Simulation summary

Q: What does DFT (PBEsol) give for CsMg$_{3}$CdP$_{3}$ (space group Pmm2) (remark: without LO-TO splitting)?
A: The highest optical phonon frequency at Γ is 354 cm-1.